DFT results

formula; system; theory; remark; ¹¹⁵In NQCC (C_Q) [MHz]; ηQ
melt-quenched amorphous InGaZnO₄ (quench rate 3 K/ps); "In atom (with a share of the trapped electrons; neighbours O at 2.04, 2.18, 2.23, 2.34 and 2.59 Å; nearest metal Zn at 2.65 Å; 2.31 Å from the defect) at an O vacancy (charge 0; the missing O was bonded to 1 In, 1 Ga and 2 Zn; nearest metals Zn at 1.4 Å, Zn at 1.7 Å, In at 2.3 Å, Ga at 2.7 Å and Ga at 3.1 Å)"; r2SCAN meta-GGA; "such values missed their lab check, which had only other elements; a learned potential made the glass; includes a lasting rearrangement of the glass; the sign means little, as η is near 1"; 365; 0.93